DFT results

Task: estimate the ωB97M-V/SMD//B3LYP-D4 result for the aqueous cleavage of the Si-N bond of Si(NH2)2(OH)-NHSiH3 (a cluster model of silicon nitride) by H3PO4 with H3O⁺ (3 further explicit waters, etchant at 1 mol/L, its parts already together, associative path) (remark: this method missed its lab check; probably overstates the barrier, as another protonated group would leave first; ωB97M-V's Si-N barriers are far below those from measured etch rates).
Answer: in vacuo electronic energy contribution to the free energy of activation at 25 °C 132.4 kJ/mol, implicit-solvent correction to the activation free energy at 25 °C -83.7 kJ/mol, vibrational zero-point term in the activation Gibbs energy at T = 25 °C -1.4 kJ/mol, thermal enthalpy contribution to the Gibbs free energy of activation at 25 °C -4.5 kJ/mol and −TΔS‡ at 25 °C 8.6 kJ/mol

Q: What does transition-state theory on r²SCAN+rVV10 give for the reaction [C6H6N]* + Hf(MeCp)2Me(OMe) → Me* + [C6H6N]Hf(MeCp)2(OMe) (Hf(MeCp)2Me(OMe) = methoxo(methyl)bis(methylcyclopentadienyl)hafnium) at a full inhibitor layer of aniline (bound by aniline + OH* → C6H6N* + H2O; 4.2 per nm²) on amorphous HfO2 with 6.7 OH per nm² (1.19 nm² cell, gas at 10 Pa) (remark: not checked against measurements; a higher saddle may lie on the way; from a constrained structure, not a true saddle; one patch of a glass that a learned potential made; with estimated vibrations)?
A: The Arrhenius activation energy of the reaction from the adsorbed state at 250 °C is 2.61 eV, the log10 of the pre-exponential factor for the reaction from the adsorbed state in s⁻¹ at 250 °C is 10.8, the log10(k/s⁻¹) from the adsorbed state at 250 °C is -14.3, the log10 kr (reverse reaction, kr in s⁻¹) at 250 °C is -9.9 and the log10 of the reactive sticking probability at 250 °C is -26.4.

Q: What does HISS give for an O vacancy near the interface of SiO2 on Si0.75Ge0.25(110) strained to Si (4.7 Å into the amorphous SiO2 from interface 2, at a site bonded to 2 Si) (remark: one site in one model; a metastable level in HSE06; the same calculation in HSE06 missed its lab check)?
A: The thermodynamic charge transition level ε(+2/+1) referenced to the Si0.75Ge0.25 valence band maximum is 0.47 eV.

Task: estimate the r2SCAN meta-GGA result for an In atom (bonded to 5 O; 3.04 Å from the defect) at an O vacancy holding one H (charge +1; as H on metal; the missing O was bonded to 1 In, 1 Ga and 2 Zn; nearest metals Ga at 2.0 Å, Zn at 2.2 Å, Zn at 2.4 Å, In at 3.0 Å and Ga at 3.1 Å) in amorphous InGaZnO4 (remark: not checked against measurements; a learned potential made the glass; without the cell's charged background, about 0.2 eV higher per unit of positive charge; with the core hole its sign may differ).
Answer: initial-state In 1s core-level shift (CLS) from the mean In binding energy in the defect-free film -0.08 eV and In 1s binding energy shift in the initial-state approximation, relative to the same atom without the defect 0.26 eV

Q: What does r²SCAN+rVV10 give for a 6-layer stack of InSe in AbbA BccB CaaC AbbA BccB CaaC stacking (atomic planes listed from the bottom, A/B/C for anions and a/b/c for cations)?
A: The van der Waals gap between the facing atomic planes of layers 1 and 2 from the bottom is 3.121 Å, the van der Waals gap between the facing atomic planes of layers 2 and 3 from the bottom is 3.117 Å, the van der Waals gap between the facing atomic planes of layers 3 and 4 from the bottom is 3.117 Å, the van der Waals gap between the facing atomic planes of layers 4 and 5 from the bottom is 3.118 Å and the van der Waals gap between the facing atomic planes of layers 5 and 6 from the bottom is 3.121 Å.

Task: estimate the r2SCAN meta-GGA result for an O atom (bonded to 2 In, 1 Ga and 1 Zn; 3.65 Å from the defect) at an O vacancy holding one H (charge -1; as H on metal; the missing O was bonded to 3 In and 1 Ga; nearest metals In at 2.2 Å, In at 2.2 Å, Ga at 2.6 Å, In at 2.9 Å and In at 3.0 Å) in amorphous In-Ga-Zn oxide (In:Ga:Zn = 4:1:1) (remark: such values missed their lab check; a learned potential made the glass; metals trap two of the electrons, and in HSE06 such forms are almost never as stable as charge +1; includes a lasting rearrangement of the glass).
Answer: electric quadrupole coupling constant C_Q of the O-17 nucleus 1.80 MHz and quadrupolar asymmetry parameter ηQ 0.82

Task: estimate the collision-limit rate theory on ωB97M-V//ωB97X-D3(BJ) result for the gas-phase ligand exchange CuCl + Al(N(CH3)2)3 → Cu(N(CH3)2) + Al(N(CH3)2)2Cl (remark: not checked against measurements; no saddle was found, and the real rate may be far lower; the pair may be trapped as a complex).
Answer: upper-bound log₁₀[k∞(100 °C)/(cm³ molec⁻¹ s⁻¹)] -17.7, upper-bound log₁₀[k∞(200 °C)/(cm³ molec⁻¹ s⁻¹)] -15.5, upper-bound log₁₀[k∞(300 °C)/(cm³ molec⁻¹ s⁻¹)] -14.1 and upper-bound log₁₀[k∞(400 °C)/(cm³ molec⁻¹ s⁻¹)] -13.0

Q: What does r²SCAN+rVV10 give for (Al, Ga)-codoped ZrO2 in the antipolar Pbca structure (3.12% and 3.12% cation substitution, respectively, with compensating vacancies at 1.56% of O sites) (fully relaxed, single Zr30AlGaO63 SQS)?
A: The cell volume divided by the number of cation sites is 33.37 Å3.

Task: estimate the transition-state theory on rev-vdW-DF2//r²SCAN+rVV10 result for the etch step SF6(g) → F (on 2 Cu) + F (on 3 Cu) + SF4 (on 1 Cu), where the SF4 is held only through its F, with no bond from its S to the surface (SF6 breaking its S-F bond) on bare Cu(111) (0.88 nm² cell) (remark: not checked against measurements; a structure isn't fully relaxed).
Answer: log10 of the gas-surface reaction rate per open site in s⁻¹ at 1 Torr and 25 °C, gas phase as the initial state 3.1, log10 of the gas-surface reaction rate per open site in s⁻¹ at 1 Torr and 250 °C, gas phase as the initial state 3.6, log10 of the gas-surface reaction rate per open site in s⁻¹ at 1 Torr and 600 °C, gas phase as the initial state 4.2 and log10 of the first-order rate constant in s⁻¹ for reaction of the adsorbed reactant at 25 °C 11.1

Task: estimate the ωB97M-V/SMD//B3LYP-D4 with 12 explicit outer waters result for [Bi(C5H7O2)(H2O)6]²⁺(aq) (square antiprismatic, singlet, ligand bound by 2 carbonyl O; ligand, in any protonation state: acetylacetonate).
Answer: total intrinsic atomic orbital (IAO) charge on the outer waters 0.37 e

Task: estimate the ωB97M-V/SMD//B3LYP-D4 with no outer waters result for aqueous [Au(C3H4N2)(OH)(H2O)2]²⁺ (square planar, singlet, ligand bound by 1 ring N, protonated at ring N; ligand, in any protonation state: pyrazole).
Answer: E_HOMO -10.406 eV, LUMO energy (may be a diffuse state) -1.810 eV, continuum solvation free energy ΔG_solv -903.8 kJ/mol and dipole moment about the center of mass 7.03 D

Task: estimate the PBEsol + Boltzmann transport with a constant mean free path result for Chevrel-phase LaMo6S8 (geometry optimized at the r²SCAN level) (remark: the same calculation in r2SCAN missed its lab check; so anisotropic that a polycrystal's value can lie far from the mean).
Answer: 295 K Hall concentration (unsigned, from the mean Hall coefficient) 0.413 ×10²² cm⁻³ and Hall mobility at 295 K divided by the mean free path in nm 3.11 cm²/(V s)